Cl-terminated Si(001)-(2×1), reaction SiH4(g) + Cl* → H* + SiH3Cl(g) (exchange with a surface group; the two bonds swap partners) at a surface Ge atom next to Si, 2.36 nm² cell by transition-state theory on ωB97M-V//r2SCAN+rVV10 with a CCSD(T) cluster correction (remark: not checked against measurements; other bonds change too) -> log₁₀ of the rate of crossing the barrier from the gas, per free site, in s⁻¹, at p = 1 Torr and T = 400 °C -7.4, log₁₀ of the rate of crossing the barrier from the gas, per free site, in s⁻¹, at p = 1 Torr and T = 600 °C -5.0, log₁₀ of the rate of crossing the barrier from the gas, per free site, in s⁻¹, at p = 1 Torr and T = 800 °C -3.5, log₁₀ of the rate of crossing the barrier from the gas, per free site, in s⁻¹, at p = 1 Torr and T = 1000 °C -2.4
Si(111), with one H on each top Si atom, etch step (*Si)SiI3 + HCl(g) → *SiH + SiI3Cl(g) (HCl breaking the last Si-Si back bond), 1.15 nm² cell by transition-state theory on r2SCAN+rVV10 (remark: this method missed its lab check on barriers; a lower path may exist) -> base-10 logarithm of the reaction rate in s⁻¹ per unoccupied site, starting from the gaseous reactant at 1 Torr and 25 °C -32.0, base-10 logarithm of the reaction rate in s⁻¹ per unoccupied site, starting from the gaseous reactant at 1 Torr and 250 °C -17.1, base-10 logarithm of the reaction rate in s⁻¹ per unoccupied site, starting from the gaseous reactant at 1 Torr and 600 °C -9.0, log10 of the rate constant in s⁻¹ for reaction from the adsorbed state at 25 °C -26.4, log10 of the rate constant in s⁻¹ for reaction from the adsorbed state at 250 °C -10.2
hydroxylated α-cristobalite SiO2(101) surface with a single-silanol density of 4.9 OH/nm², etch step (*O)3SiF + HCl(g) → (*O)2SiClF + *OH (HCl breaking the Si-O back bond), 1.63 nm² cell by transition-state theory on ωB97M-V//r2SCAN+rVV10 (remark: r2SCAN+rVV10 missed its lab check on barriers) -> log10 of the rate per vacant site in s⁻¹ for barrier crossing from the gas phase, 1 Torr and 25 °C -18.8, log10 of the rate per vacant site in s⁻¹ for barrier crossing from the gas phase, 1 Torr and 250 °C -9.8, log10 of the rate per vacant site in s⁻¹ for barrier crossing from the gas phase, 1 Torr and 600 °C -4.9, log10 of the rate constant (s⁻¹) from the adsorbed state at 25 °C -15.7, log10 of the rate constant (s⁻¹) from the adsorbed state at 250 °C -3.8, log10 of the rate constant (s⁻¹) from the adsorbed state at 600 °C 2.4
HfO2(-111) (monoclinic, fluorinated surface, 18.3 F/nm²), ligand transfer F* + BBr3 → Br* + BFBr2, which hands Br to a top Hf atom (originally bonded to 5 F and 3 O), 1.31 nm² cell by transition-state theory on RPBE//r2SCAN+rVV10 (remark: r2SCAN+rVV10 missed its lab check on barriers; a lower path may exist; a surface atom is also pulled from its site; the starting site has a lower form; the surface is metastable, as it has a lower form) -> log10 of the rate per vacant site in s⁻¹ for barrier crossing from the gas phase, 1 Torr and 150 °C -9.5, log10 of the rate per vacant site in s⁻¹ for barrier crossing from the gas phase, 1 Torr and 250 °C -7.5, log10 of the rate per vacant site in s⁻¹ for barrier crossing from the gas phase, 1 Torr and 350 °C -6.1
β-Si3N4(0001) with 6.0 NH2 and 6.0 NH per nm², etch step (*N)2SiF2 + H2S(g) → (*N)SiF2(SH) + *NH (H2S breaking the Si-N back bond; once the site has reacted with 1 HF; the site also has a dative bond to *NH2), 1.50 nm² cell by transition-state theory on r2SCAN+rVV10 (remark: this method missed its lab check on barriers) -> base-10 logarithm of the reaction rate in s⁻¹ per unoccupied site, starting from the gaseous reactant at 1 Torr and 25 °C -41.2, base-10 logarithm of the reaction rate in s⁻¹ per unoccupied site, starting from the gaseous reactant at 1 Torr and 250 °C -22.8, base-10 logarithm of the reaction rate in s⁻¹ per unoccupied site, starting from the gaseous reactant at 1 Torr and 600 °C -12.9, log10 of the rate constant in s⁻¹ for reaction from the adsorbed state at 25 °C -37.7, log10 of the rate constant in s⁻¹ for reaction from the adsorbed state at 250 °C -16.8, log10 of the rate constant in s⁻¹ for reaction from the adsorbed state at 600 °C -5.6
bare Si(001)-2×1 surface with one C atom buried just below the reaction site, reaction PH3(g) → PH2* + H* (dissociative adsorption) at the two atoms of one dimer (bare Si and bare Si), 2.36 nm² cell by transition-state theory on HSE06-D3(BJ)//r2SCAN+rVV10 (remark: r2SCAN+rVV10 missed its lab check on barriers) -> log₁₀ of the rate of crossing the barrier from the gas, per free site, in s⁻¹, at p = 1 Torr and T = 1000 °C 4.7